First-principles data

PBEsol gives Co diffusion along the Σ5 (210)[001] symmetric tilt grain boundary in fcc Ir (remark: the same calculation in r2SCAN missed its lab check) a migration energy of the Co–vacancy pair on Ir sites along [001] of 1.69 eV, a migration energy of the Co–vacancy pair on Ir sites along [1-20] of 2.04 eV, a migration energy of the Co interstitial or interstitialcy along [001] of 1.96 eV and a migration energy of the Co interstitial or interstitialcy along [1-20] of 2.68 eV.